First-principles data

With r2SCAN with HSE06 band edges, we obtain for the point defect F_Te in marcasite-type OsTe2 (remark: further charges may be stable) a zero phonon line (hole capture at charge -1) of 0.57 eV, a relaxation energy (hole capture at charge -1) of 0.25 eV, a mean phonon energy (hole capture at charge -1) of 19 meV, a lower bound on the Huang Rhys factor (hole capture at charge -1) of 13.1, a classical barrier to nonradiative capture (hole capture at charge -1) of 0.10 eV and an emission peak if radiative (hole capture at charge -1) of 0.32 eV.

Calculations on the point defect F_O in Li2W2O7 (space group P-1) (site 2i at 0.08 0.71 0.87) with r2SCAN with HSE06 band edges yield a zero phonon line (hole capture at charge 0) of 3.74 eV, a relaxation energy (hole capture at charge 0) of 0.88 eV, a mean phonon energy (hole capture at charge 0) of 85 meV, a lower bound on the Huang Rhys factor (hole capture at charge 0) of 10.3, a classical barrier to nonradiative capture (hole capture at charge 0) of 2.34 eV and an emission peak if radiative (hole capture at charge 0) of 2.86 eV.